Crystal; System; Method; Remark; net charge of the molecule from Bader analysis [e]; Spin population on the molecule normalised to that of the free molecule; Intramolecular bond length [Å]; Maximum host-atom displacement [Å]; Glass strain energy [eV]
amorphous Na2Si2O5; one triplet O2 molecule, at one cell's bottleneck, in a ring of 4 Na, 2 Si and 6 O atoms, centred 1.42 Å from the nearest atom of the undisturbed glass, closest contact O to O 2.56 Å, at the transition state; r2SCAN+rVV10; "a learned potential made the glass; bonds of the glass change; the search can miss sites where the gas takes an electron or reacts"; -0.07; 0.97; 1.224; 1.77; 0.81